Calculated properties

Within r2SCAN+rVV10, C₁₄H₁₅ClO₂ (P2₁, no. 4) is found to have a cell volume per atom of 9 A^3/atom.

Within DFT-r2SCAN, NbRh4In3 (I4/mmm) is found to have an absorptive part of the interband relative permittivity at 3 eV of 22 and an absorptive part of the interband relative permittivity at 5 eV of 7.8.